Simulation summary

1. tetragonal InVRu<sub>2</sub> [P4/mmm]: r2SCAN formation energy from the elements -0.3 eV/atom